Calculated properties

With HSE, we obtain for interstitial Zn in zinc-blende AlP (F-43m) (charge +2) an onsite force constant Φ_ii of the zinc atom along any direction of 6.7 eV/Å².